[transition-state theory on HSE06-D3(BJ)//r2SCAN+rVV10] hydroxylated (-111) surface of monoclinic ZrO2, with 4.5 bridging OH groups per nm², reaction O-H* + Hf(MeCp)2Me2 → O-Hf(MeCp)2Me* + CH4 (Hf(MeCp)2Me2 = dimethylbis(methylcyclopentadienyl)hafnium), 1.33 nm² periodic slab, gas held at 10 Pa (remark: r2SCAN+rVV10 missed its lab check on sticking probabilities; a lower path may exist): Arrhenius Ea of the reaction from the adsorbed state at 250 °C = 0.36 eV, log10 of the first-order rate constant for reaction of the adsorbed species, in s⁻¹, at 250 °C = 8.2, log10(k_rev/s⁻¹) at 250 °C = -9.3, decadic logarithm of the reaction probability per incident molecule at 250 °C = 0.0
[scalar-relativistic r2SCAN] isolated system of one neutral indium atom and one neutral tantalum atom, stationary Ta atom bombarded by In at the stated lab energy, classical treatment, repulsive wall only, lowest state found (remark: not checked against measurements): nuclear stopping cross-section Sn(E) at E = 163 eV = 423 eV Å², nuclear stopping cross-section Sn(E) at E = 490 eV = 816 eV Å², nuclear stopping cross-section Sn(E) at E = 1635 eV = 1570 eV Å², nuclear stopping cross-section Sn(E) at E = 4904 eV = 2660 eV Å²
[HSE06 on r2SCAN+rVV10 geometries] La-substituted wurtzite GaN (8.33% cation-site substitution), (0001) film, +3% epitaxial strain, one Ga44La4N48 SQS supercell (remark: this method missed its lab check): calculated VBM–CBM gap (counting any defect levels) = 2.63 eV
[r2SCAN meta-GGA] ceria (cerium dioxide) in Fm-3m, No. 225, Si_O defect: d_min(Si–O), q = +6 = 1.64 angstrom, silicon displacement from the lattice site in the +6 charge state = 2.13 angstrom
[rev-vdW-DF2] N2H4(ads) → 2 NH2(ads) on Mo(110) with 8.9 preadsorbed Cl atoms per nm², lateral cell area: 1.12 nm² (remark: this method missed its lab check on clean surfaces' barriers; the layer rearranges into a higher form than its reference, and a lower one may exist; any barrier to entering the layer is left out): energy of the activated complex relative to the reactant in the gas phase = 0.28 eV
[HSE06 on r2SCAN+rVV10 geometries] Si-doped antipolar orthorhombic Pbca ZrO2 with 6.25% of the cation sites occupied by Si, in-plane cell vectors of the polar phase's (111) plane scaled by +2% biaxial strain, own orientation of lowest energy, one special quasi-random Zr30Si2O64 cell (remark: not checked against measurements): calculated VBM–CBM gap (counting any defect levels) = 5.04 eV
[RPBE on r2SCAN geometries] B interstitial in a-WN, largest interstitial voids as initial sites, relaxed, arithmetic mean over sites (remark: the same calculation in r2SCAN missed its lab check; a learned potential made the glass; the glass settled further at some sites; single hops understate the barrier to diffusion): lowest barrier for a single hop = 1.29 eV, E_sol at the saddle point of the easiest hop, referenced to bulk B = 1.56 eV
[ωB97M-V//ωB97X-D3(BJ)] gas-phase dissociation Fe(dmbd)⁺ → Fe + dmbd⁺, dmbd: 2,3-dimethylbutadiene (remark: not checked against measurements): fragmentation energy at 0 K = 3.12 eV